Formula & Symmetry & System & Functional & Ionization potential [eV] \\
\hline
Sr2Zr3O8 & C2/m & (110) surface, 11.2 Å film & r2SCAN & 5.8 \\